{"formula": "zinc-blende BN(1 1 0) surface", "case": "t_film = 10.2 Å", "xc": "WC", "E_vac − E_CBM [eV]": 4.14, "measured": "BN (cubic, F-43m): electron affinity -0.3 eV"}
{"formula": "β-cristobalite O2Si(1 1 0) surface", "sg": "I-42d, #122", "case": "t_film = 10.7 Å", "xc": "PBE+D4", "ionization potential (IP) [eV]": 8.38, "measured": "O2Si (amorphous): ionisation energy 9.4 eV"}